Calculated properties

- amorphous HfO2 with 6.7 OH per nm², reaction Hf(NMe2)4 → HfC8H24N4(H)* (in which the surface's O-H bond parts, with what it took from the surface in brackets; Hf(NMe2)4 = tetrakis(dimethylamido)hafnium) at a full inhibitor layer of 1-octanethiol (bound by OctSH + OH* → C8H17S* + H2O; 4.2 per nm²), less one molecule per cell,, 1.19 nm² cell, gas at 10 Pa: transition-state theory on ωB97M-V//r2SCAN+rVV10 (remark: not checked against measurements; from a constrained structure, not a true saddle; one patch of a glass that a learned potential made; the product can fall back, so it assumes a further step that takes 1 s; the top may be a constrained point on the way into the layer; with estimated vibrations) log10(r_net / s⁻¹) per site at 150 °C, competing reactions neglected -0.7, log10(r_net / s⁻¹) per site at 250 °C, competing reactions neglected -3.9, log10(r_net / s⁻¹) per site at 350 °C, competing reactions neglected -6.6